{"formula": "OsSi", "sg": "Pm-3m", "case": "r2SCAN structure", "xc": "HSE06 + Boltzmann transport with a constant relaxation time", "remark": "the same calculation in r2SCAN missed its lab check on Hall coefficients for a constant mean free path; the mean Hall coefficient's sign depends on the scattering that is assumed", "weak-field ordinary Hall coefficient at 295 K [×10⁻¹⁰ m³/C]": 0.919}
{"formula": "F adatom on Ru(0001) precovered with 9.8 NH per nm²", "case": "surface cell area 1.02 nm²", "xc": "r2SCAN+rVV10//rev-vdW-DF2", "remark": "the same calculation in rev-vdW-DF2 missed its lab check on clean surfaces; the layer rearranges into a higher form than its reference, and a lower one may exist", "adsorbate binding energy (negative = attractive) [eV]": -4.19, "adsorption energy penalty vs. the clean surface (positive = weaker binding) [eV]": 0.03}